DFT (r2SCAN) predicts that ordered Hf0.5Ti2.5N2 (No. 12) has a C44 of 132 GPa, a C55 of 88.7 GPa, a C66 of 135 GPa, a C15 of -20.6 GPa, a C25 of -2.7 GPa and a C35 of 14.4 GPa.
DFT (r2SCAN) predicts that Cu6In (No. 148) has a width of the hyperbolic region of 0.00 eV and an average interband ε₂ between 800 and 2500 nm of 23.
DFT (r2SCAN) predicts that RhIrPt2 (No. 160) has an occupation n_4d per Rh atom of 8.1, a DOS-weighted average of E − E_F over occupied Rh 4d states of -3.17 eV, an occupation n_5d per Ir atom of 7.8, a DOS-weighted average of E − E_F over occupied Ir 5d states of -3.80 eV, an occupation n_5d per Pt atom of 8.9 and a DOS-weighted average of E − E_F over occupied Pt 5d states of -3.69 eV.
DFT (r2SCAN) gives La2Y3Ni2 (No. 12) a D(E_F) of 0.93 per eV per atom.
r2SCAN+U predicts that Cs3CeAc2O6 (C2/m) has a nearest-neighbour Ce–O distance of 2.45 Å, a nearest-neighbour Ac–O distance of 2.55 Å and a nearest-neighbour Cs–O distance of 3.13 Å.
DFT (r2SCAN) predicts that Li2LaAcF8 (No. 82) has an occupation n_5f per Ac atom of 0.4, a centroid of the occupied Ac 5f PDOS (E_VBM = 0) of -1.13 eV, an occupation n_2p per F atom of 5.6 and a centroid of the occupied F 2p PDOS (E_VBM = 0) of -0.99 eV.
DFT (r2SCAN) predicts that Sr2PdPtN (No. 123) has a D(E_F) of 0.27 per eV per atom.
DFT (r2SCAN) gives Ba2ScTaS6 (No. 166) a crystallographic density D_x of 4.68 g/cm3.